Simulation summary

| Compound | Symmetry | Method | Remark | Result |
|---|---|---|---|---|
| La2Pt4CuAl3 | P-4m2 | r²SCAN | - | volume 19.2 Å³/atom |
| hexagonal scandium iron gallium germanide Sc3FeGa3Ge2 | P-62m | r²SCAN | - | states at the Fermi level per eV per atom of its element (Sc 3d) 0.36; states at the Fermi level per eV per atom of its element (Fe 3d) 0.61; states at the Fermi level per eV per atom of its element (Ga 4s) 0.012; states at the Fermi level per eV per atom of its element (Ga 4p) 0.067; states at the Fermi level per eV per atom of its element (Ge 4s) 0.003; states at the Fermi level per eV per atom of its element (Ge 4p) 0.054 |
| hexagonal CoSn intermetallic | P63/mmc | r²SCAN | - | nearest neighbours (Co–Co) 2.41 Å; nearest neighbours (Co–Sn) 2.64 Å |
| orthorhombic BeHBr | Cmc21 | r2SCAN+rVV10 | - | energy above hull 0.0 meV/atom; cohesive energy 3.20 eV/atom; density 3.05 g/cm³ |
| monoclinic La4CO3 | P2/c | r²SCAN | - | states at the Fermi level 0.31 per eV per atom |
| Mg2Zn5Ga4 | Immm | r²SCAN | - | nearest neighbours (Zn–Zn) 2.41 Å; nearest neighbours (Zn–Ga) 2.54 Å; nearest neighbours (Mg–Zn) 2.88 Å |
| triclinic C8H12FN7O3 | P-1 | r2SCAN+SOC | - | valence spin splitting 0.00 meV; valence spin splitting coefficient α 0.00 eV Å; conduction spin splitting 0.00 meV; conduction spin splitting coefficient α 0.00 eV Å |
| Pt2Cu3Ga | Pmm2 | r²SCAN | - | permittivity at 633 nm (ε1) -3.8; permittivity at 633 nm (ε2) 23 |
| orthorhombic HfWGa intermetallic | Pmmn | r²SCAN | - | elastic constant (C44) 87.3 GPa; elastic constant (C55) 89.0 GPa; elastic constant (C66) 183 GPa |
| orthorhombic cesium zinc telluride Cs2ZnTe2 | Ibam | r2SCAN+rVV10 | - | nearest neighbours (Zn–Te) 2.70 Å; nearest neighbours (Cs–Zn) 3.78 Å |
| cubic MgCuAgAu intermetallic | F-43m | r²SCAN | - | mean Bader charge (Mg) 1.61 e; mean Bader charge (Cu) 0.09 e; mean Bader charge (Ag) -0.47 e; mean Bader charge (Au) -1.23 e |
| hexagonal CaRh2Ga9 intermetallic | P6/mmm | r²SCAN | - | shear modulus 40.2 GPa; Young's modulus 104 GPa; Poisson ratio 0.29; density 6.71 g/cm³; hydrostatic bulk modulus 80.0 GPa; universal anisotropy index 0.27 |
| orthorhombic AgMoO2(AsO4) | P212121 | r²SCAN | - | mean Bader charge (Ag) 0.82 e; mean Bader charge (Mo) 2.83 e; mean Bader charge (As) 2.86 e; mean Bader charge (O) -1.09 e |
| tetragonal Sc2Cr2Ge2C | I4/mmm | r²SCAN | metallic, and in good metals electrons carry most of the heat | bulk over shear modulus 1.39; longitudinal sound speed 6.09 km/s; transverse sound speed 3.69 km/s; mean sound speed 4.08 km/s; Debye temperature 486 K; minimum lattice thermal conductivity 1.2 W/(m K) |
| triclinic strontium titanium nitride Sr5Ti2N6 | P-1 | r²SCAN | - | bulk over shear modulus 1.91; longitudinal sound speed 5.48 km/s; transverse sound speed 3.04 km/s; mean sound speed 3.39 km/s; Debye temperature 388 K; minimum lattice thermal conductivity 0.95 W/(m K) |
| RbFeBr3 | C2/c | HSE | - | calculated least direct gap 3.79 eV |
| tetragonal SrMgZnIn2 intermetallic | I4mm | r²SCAN | - | width of hyperbolic range 0.00 eV; mean interband ε2 from 800 to 2500 nm 25 |
| monoclinic Y4GeSiTe2 | P2/m | r2SCAN+rVV10 | - | volume 27.3 Å³/atom |
| C6H14N8O2 | C2/c | r2SCAN+rVV10 | - | elastic constant (C46) -5.0 GPa |
| orthorhombic vanadium cobalt arsenide VCoAs | Pnma | r²SCAN | - | quadrupole coupling size (Co) 8.69 MHz; highest NQR line (Co) 1.71 MHz; field gradient Vzz (As) 1.33 ×10²¹ V/m²; field gradient's asymmetry (As) 0.24; quadrupole coupling size (As) 9.97 MHz; highest NQR line (As) 5.03 MHz |
| trigonal rubidium cadmium manganese fluoride Rb3Cd2MnF9 | P-3m1 | r2SCAN+U | - | formation energy -2.83 eV/atom |
| hexagonal YPd6Sn4 intermetallic | P-6m2 | r²SCAN | - | field gradient Vzz (Y) -4.09 ×10²¹ V/m²; field gradient's asymmetry (Y) 0.00 |
| CaMg9Al3 | C2/m | r²SCAN | - | field gradient Vzz (Ca) -0.91 ×10²¹ V/m²; field gradient's asymmetry (Ca) 0.39; quadrupole coupling size (Ca) 0.902 MHz; highest NQR line (Ca) 0.190 MHz |
| hexagonal EuCoOSe | P63mc | r²SCAN | - | interband ε2 (3 eV) 1.8; interband ε2 (5 eV) 6.5 |
| orthorhombic americium magnesium hydride AmMgH4 | Cmc21 | r²SCAN | - | field gradient Vzz (Mg) -1.09 ×10²¹ V/m²; field gradient's asymmetry (Mg) 0.49; quadrupole coupling size (Mg) 5.25 MHz; highest NQR line (Mg) 1.51 MHz |
| monoclinic Zr2RhCu intermetallic | P21/m | r²SCAN | - | interband ε2 (3 eV) 16; interband ε2 (5 eV) 9.9 |
| Sr2PtCu3Sb4 | P-4m2 | r²SCAN | - | colour CIELAB (L*) 68; colour CIELAB (a*) 4; colour CIELAB (b*) -10; colour CIELAB (C*) 11 |
| tetragonal Y2Pt4GeSi3 | P-4m2 | r²SCAN | - | states at the Fermi level per eV per atom of its element (Y 4d) 0.65; states at the Fermi level per eV per atom of its element (Pt 5d) 0.31; states at the Fermi level per eV per atom of its element (Ge 4s) 0.037; states at the Fermi level per eV per atom of its element (Ge 4p) 0.20; states at the Fermi level per eV per atom of its element (Si 3p) 0.36 |
| tetragonal calcium palladium platinum boride CaPdPt2B | P4/mmm | r²SCAN | - | formation energy -0.68 eV/atom |
| LaPt2Al5 | Immm | r²SCAN | - | volume 18.7 Å³/atom |
| triclinic C13H12Cl2N2OZn | P-1 | r2SCAN+rVV10 | - | mean Bader basin volume (N) 13.3 Å³; mean Bader basin volume (H) 6.6 Å³; mean Bader basin volume (Zn) 11.9 Å³; mean Bader basin volume (C) 10.2 Å³; mean Bader basin volume (O) 14.5 Å³; mean Bader basin volume (Cl) 33.7 Å³ |
| TbCoSn | Pnma | r²SCAN | - | largest spin moment within a sphere without 4f moments 1.64 μB; mean spin splitting in the top 1 eV of filled states 0.045 eV; mean spin splitting in the bottom 1 eV of empty states 0.064 eV; largest spin polarisation of a current 7 %; best other order less best altermagnet 14 meV per magnetic atom |